Simulation summary

* Ba-Rh-Al compound BaRhAl₂ (space group R3̄m): r²SCAN-L calculated bandgap energy 0.00 eV
* NbVPd2 (space group P4/mmm), on the lattice of TaNbPd2: PBEsol calculated bandgap energy 0.00 eV